Calculated properties

crystal  symmetry  system  theory  theoretical band-gap energy [eV]
As2 C1 Cs1 K1  C2/m  4 + 4 superlattice  HSE06  1.88